compound  space group  functional  largest atomic magnetic moment [μ_B]  spontaneous magnetization [T]  energy of the lowest non-ferromagnetic order relative to the ferromagnetic state [meV per magnetic atom]
monoclinic SnMo₂O₅  C2/c  r2SCAN+rVV10  1.04  0.00  -120